When W at the Σ11 (332)[1-10] symmetric tilt grain boundary in bcc Mo (one solute atom per 0.93 nm²) is calculated with GGA-PBEsol (remark: the same calculation in r2SCAN missed its lab check), the solute binding energy at the most stable site relative to a substitutional site in bulk Mo, negative if bound is 0.01 eV.